- At2 Pb1, 2D sheet: r2SCAN+rVV10 electron affinity 3.7 eV
- Ca2 In2 S5, 2D sheet, two layers, parallel, S over a deeper S: r2SCAN+rVV10 electron affinity 4.8 eV
- F1 I2 La1, 2D sheet: HSE12 electron affinity 3.2 eV
- boron monoselenide, 2D sheet, two layers, turned 180°, Se over a hollow: rVV10 electron affinity 3.3 eV
- silicon phosphide, 2D sheet, two layers, turned 180°, P over Si: r2SCAN meta-GGA electron affinity 4.5 eV
- gallium(II) selenide, 2D sheet, two layers, parallel, Se over a deeper Se: HSEsol electron affinity 3.8 eV
- Pb1 Se1 Te1 Zn1, 2D sheet: vdW-DF3-opt1 (remark: doubtful) electron affinity 4.5 eV
- Mg2Ga2S5, sheet, two layers, parallel, S over a deeper S: r2SCAN+D4 electron affinity 3.9 eV
- Pb1 Se2 Sn1, 2D sheet: DFT-LDA (remark: doubtful) electron affinity 5.2 eV
- H2 S2 Sr1, 2D sheet, two layers, turned 180°, H over S: DFT-LDA electron affinity 1.8 eV
- Ca1 Cl1 S1 Tl1, 2D sheet: SCAN+rVV10 (remark: doubtful) electron affinity 4.1 eV
- Po2Bi2S, sheet, two layers, turned 180°, Po over Po: rev-vdW-DF2 electron affinity 4.6 eV